Calculated properties

a shorted capacitor of polar (Pca21) Hf0.5Zr0.5O2 (111) between Ru(0001) electrodes, 6 cation planes thick, ordered alloy, hcp Ru strained to fit the film, abrupt single-domain model, polarization counted from cubic fluorite, with 1/2 O added and 1/2 H added for each outermost cation at its top interface, polarized away from the top interface, at the interface that the polarization points away from | r2SCAN+rVV10 (remark: not checked against measurements) | areal density of O-H bonds: 2.2 per nm² | shortest length of O-H bonds: 0.99 Å | mean length of O-H bonds: 0.99 Å